{"compound": "TaNi5", "space_group": "Cmmm", "method": "OFR2", "calculated band gap E_g [eV]": 0.0}
{"compound": "wurtzite CdSe", "system": "pressurized to 0.5 GPa", "expt.": "CdSe (P63mc) at ambient pressure: band gap 1.8 eV (295 K)", "method": "DFT-r2SCAN", "calculated band gap E_g [eV]": 1.1}